{"compound": "tetragonal Mn8Ge", "space_group": "I4/mmm", "method": "r²SCAN", "remark": "the magnetic order is undecided", "net moment [μB per atom]": 0.00}
{"compound": "triclinic YNb2O5N", "space_group": "P1", "method": "r²SCAN", "net moment [μB per atom]": 0.00}
{"compound": "tetragonal V5Ge3", "space_group": "I4/mcm", "method": "r²SCAN", "net moment [μB per atom]": 0.00}
{"compound": "monoclinic Cu2CdSnSe3S", "space_group": "Cm", "method": "HSE06+D3", "net moment [μB per atom]": 0.00}
{"compound": "tetragonal Cs4InI5", "space_group": "P4", "method": "r²SCAN+rVV10", "net moment [μB per atom]": 0.00}
{"compound": "Sr3PN", "space_group": "Pm-3m", "method": "r²SCAN", "net moment [μB per atom]": 0.00}
{"compound": "tetragonal Ti2NbZn", "space_group": "I4/mmm", "method": "r²SCAN", "remark": "the magnetic order is undecided", "net moment [μB per atom]": 0.17}
{"compound": "Tm2Pd2In", "space_group": "P4/mbm", "method": "r²SCAN", "remark": "4f moments left out", "net moment [μB per atom]": 0.00}
{"compound": "orthorhombic GeS", "space_group": "Pnma", "method": "rev-vdW-DF2", "net moment [μB per atom]": 0.00}
{"compound": "orthorhombic Na3Cu4S4", "space_group": "Pbam", "method": "r²SCAN", "net moment [μB per atom]": 0.00}
{"compound": "tetragonal Ba2HCl2F", "space_group": "P4/nmm", "method": "r²SCAN", "net moment [μB per atom]": 0.00}
{"compound": "A-site-ordered perovskite YCu3Mn4O12", "method": "r²SCAN+U", "net moment [μB per atom]": 0.50, "experimental value": "saturation moment per atom 0.47 μB"}
{"compound": "monoclinic Hg2SiSe2S2", "space_group": "C2", "method": "r²SCAN+rVV10", "net moment [μB per atom]": 0.00}
{"compound": "CaHBr", "space_group": "P4/nmm", "method": "r²SCAN+rVV10", "net moment [μB per atom]": 0.00}
{"compound": "rhombohedral WRu5Si4", "space_group": "R-3m", "method": "r²SCAN", "remark": "the magnetic order is undecided", "net moment [μB per atom]": 0.06}
{"compound": "periclase (MgO)", "method": "SCAN", "net moment [μB per atom]": 0.00}